Compound; Space group; Case; Functional; Remark; Result
alpha-quartz SiO2; P3_221; pair made of a B atom occupying a Si lattice site and a N atom occupying an O lattice site (B(Si)–N(O)), charge +1, C1 symmetry, local vibrational mode: the 3rd highest of 3, shared by the defect's N and B, in a phonon gap; DFT-r2SCAN; -; "kinetic energy distribution (KED) fraction for the N atom in the defect 0.41; kinetic energy distribution (KED) fraction for the B atom in the defect 0.30; kinetic energy distribution (KED) fraction for the more strongly contributing of 2 O atoms located 1.33 Å from the defect B 0.08; KE(O)/KE(mode) for O at 1.33 Å from defect B (lower ratio of 2 such atoms) 0.07; mode kinetic energy fraction on O at 1.34 Å from the defect's N 0.03; angle between the c axis and the displacement of the defect N atom 39 °"
β-Ga2O3; C2/m; interstitial H next to interstitial H, charge 0, Cs symmetry, local vibrational mode: the 3rd highest of 4, mainly a rattling of the whole H2 molecule; DFT-r2SCAN; the structure may be metastable in r2SCAN; "mode kinetic energy fraction on one of the two defect H atoms 0.75; E_kin(atom)/E_kin(mode) for the other of the two H atoms in the defect 0.14"
bixbyite In2O3; Ia-3; pair made of an In-site vacancy and an interstitial H atom (V(In)–H(i)), charge -2, C1 symmetry, local vibrational mode: the 3rd highest of 3, a bend or wag of H across its bond to O; DFT-r2SCAN; -; "kinetic energy distribution (KED) fraction for the H atom in the defect 0.84; mode kinetic energy fraction on O at 0.99 Å from the defect's H 0.11; kinetic energy fraction of the mode localized on an O atom near the defect 0.03; angle between ⟨100⟩ and the displacement of the defect H atom 21 °"
beta-Si3N4; P63/m; C on Si's site next to Hf on Si's site, charge -2, C1 symmetry, local vibrational mode: the 2nd highest of 2, mainly a stretch of N-C; DFT-r2SCAN; -; "kinetic energy distribution (KED) fraction for the C atom in the defect 0.50; mode kinetic energy fraction on N at 1.38 Å from the defect's C 0.37; mode kinetic energy fraction on N at 1.31 Å from the defect's C 0.09; angle between the c axis and the displacement of the defect C atom 69 °"
diamond cubic Si; Fd-3m; Ge on Si's site next to interstitial H, charge -1, C3v symmetry, local vibrational mode: the highest of 2, mainly a stretch of Si-H; DFT-r2SCAN; -; "kinetic energy distribution (KED) fraction for the H atom in the defect 0.98; angle between ⟨111⟩ and the displacement of the defect H atom 0 °"
wurtzite GaN; P63mc; Al on Ga's site next to interstitial N, charge -1, C1 symmetry, local vibrational mode: the 8th highest of 8, in a phonon gap; DFT-r2SCAN; -; "KE(N)/KE(mode) for N at 1.93 Å from defect Al (lower ratio of 2 such atoms) 0.04; modal KE fraction (nearby Ga, lower value of 2) 0.02; angle between the c axis and the displacement of the defect Al atom 23 °"
InGaZnO4; P2/m; Si on Ga's site, Ga and Zn ordered in rows, charge +1, Cs symmetry, local vibrational mode: the highest of 4, mainly a stretch of O-Si; DFT-r2SCAN; -; "mode kinetic energy fraction on O at 1.64 Å from the defect's Si 0.51; kinetic energy distribution (KED) fraction for the Si atom in the defect 0.42; mode kinetic energy fraction on O at 1.66 Å from the defect's Si 0.02"
zinc-blende CdTe; F-43m; As on Te's site next to interstitial H, charge 0, C3v symmetry, local vibrational mode: the highest of 3, mainly a stretch of As-H; DFT-r2SCAN; -; "kinetic energy distribution (KED) fraction for the H atom in the defect 0.99; angle between ⟨111⟩ and the displacement of the defect H atom 0 °"
monoclinic ZrO2; P21/c; F on O's site next to interstitial H, charge 0, at a 3-fold site of O, C1 symmetry, local vibrational mode: the 3rd highest of 3; DFT-r2SCAN; -; "kinetic energy distribution (KED) fraction for the H atom in the defect 0.81; mode kinetic energy fraction on O at 2.19 Å from the defect's H 0.07; mode kinetic energy fraction on O at 2.26 Å from the defect's H 0.06"
monoclinic HfO2; P2_1/c; pair made of a C atom occupying an O lattice site and a C atom occupying an O lattice site (C(O)–C(O)), charge 0, at a 4-fold site of O and a 3-fold site of O, C1 symmetry, local vibrational mode: the only one, mainly a stretch of C-C; DFT-r2SCAN; -; "E_kin(atom)/E_kin(mode) for the other of the two C atoms in the defect 0.52; mode kinetic energy fraction on one of the two defect C atoms 0.48"
Hf1 O4 Zr1; Pc; pair made of an O-site vacancy and an interstitial H atom (V(O)–H(i)), polar orthorhombic phase, Hf and Zr in alternate (001) planes, charge -3, at a 3-fold site of O, C1 symmetry, local vibrational mode: the 2nd highest of 3; DFT-r2SCAN; -; kinetic energy distribution (KED) fraction for the H atom in the defect 0.98
4H-SiC; -; pair made of a native C interstitial and an interstitial O atom (C(i)–O(i)), 4H polytype, charge 0, C1 symmetry, local vibrational mode: the 5th highest of 6, mostly of atoms other than the defect's C and O, in a phonon gap; DFT-r2SCAN; -; "proportion of the vibrational mode's kinetic energy localised on one carbon atom 1.52 Å from the defect's carbon 0.30; kinetic energy fraction of the mode localized on a C atom near the defect 0.20; fraction of the mode's kinetic energy on a Si atom 1.98 Å from the defect's C atom 0.15; kinetic energy distribution (KED) fraction for the C atom in the defect 0.06; fraction of the mode's kinetic energy on a C atom 1.48 Å from the defect's O atom 0.05"
α-Al2O3; R-3c; Cl on O's site next to interstitial H, charge +2, C1 symmetry, local vibrational mode: the 2nd highest of 3, a bend or wag of H across its bond to O; DFT-r2SCAN; -; "kinetic energy distribution (KED) fraction for the H atom in the defect 0.94; mode kinetic energy fraction on O at 0.99 Å from the defect's H 0.04; angle between the c axis and the displacement of the defect H atom 57 °"
As1 Ga1; -; pair made of an As antisite on the Ga site and a Be atom occupying a Ga lattice site (As(Ga)–Be(Ga)), charge -1, Cs symmetry, local vibrational mode: the 2nd highest of 3; DFT-r2SCAN; -; "kinetic energy distribution (KED) fraction for the Be atom in the defect 0.93; kinetic energy distribution (KED) fraction for the more strongly contributing of 2 As atoms located 2.29 Å from the defect Be 0.03; KE(As)/KE(mode) for As at 2.29 Å from defect Be (lower ratio of 2 such atoms) 0.03; angle between ⟨110⟩ and the displacement of the defect Be atom 6 °"
Se1 Zn1; -; pair made of a N atom occupying a Se lattice site and an interstitial H atom (N(Se)–H(i)), charge 0, C3v symmetry, local vibrational mode: the highest of 4, mainly a stretch of N-H; DFT-r2SCAN; -; "kinetic energy distribution (KED) fraction for the H atom in the defect 0.94; kinetic energy distribution (KED) fraction for the N atom in the defect 0.06; angle between ⟨111⟩ and the displacement of the defect H atom 0 °"
Al1 N1; -; pair made of a N-site vacancy and an interstitial H atom (V(N)–H(i)), charge +2, C3v symmetry, local vibrational mode: the only one, 2-fold degenerate; DFT-r2SCAN; the H fills the vacancy; kinetic energy distribution (KED) fraction for the H atom in the defect 0.78
O1 Zn1; -; pair made of a Cu atom occupying a Zn lattice site and an interstitial H atom (Cu(Zn)–H(i)), charge +1, Cs symmetry, local vibrational mode: the 3rd highest of 4, a bend or wag of H across its bond to O; DFT-r2SCAN; -; "kinetic energy distribution (KED) fraction for the H atom in the defect 0.84; mode kinetic energy fraction on O at 0.97 Å from the defect's H 0.10; angle between the c axis and the displacement of the defect H atom 27 °"